formula; symmetry; theory; remark; result
SnTeSe; C2/m; r2SCAN+rVV10; may be too low, without LO-TO splitting; maximum phonon wavenumber 226 cm^-1
TiP-type HfAs; P63/mmc; PBEsol + SOC; -; "temperature coefficient of resistivity at 300 K 0.36 % per K; specific electrical resistance at 77 K 7.0 μΩ·cm; 8 nm wire resistivity at 300 K along the best of three axes 63 μΩ·cm; current-weighted electron mean free path at 300 K 9.7 nm; Drude relaxation time at 300 K 19 fs; electronic part of the thermal conductivity at 300 K derived from the electrical resistivity via the W–F law 18 W/m-K"
CoV₃; Pm3̄n, No. 223; r²SCAN; -; median phonon energy weighted by contribution to the resistivity at 77 K 25 meV
orthorhombic SiS2; Ibam; r2SCAN+rVV10 and r2SCAN; -; "frequency ω of the strongest infrared-active mode 467 cm^-1; integrated IR intensity (strongest peak) 904 km/mol; sum of IR intensities 1144 km/mol; highest longitudinal-optic (LO) polar mode frequency 605 cm^-1"